- CoGa [P21]: r2SCAN meta-GGA (remark: the magnetic order is undecided) net magnetic moment μ 0.00 μ_B/atom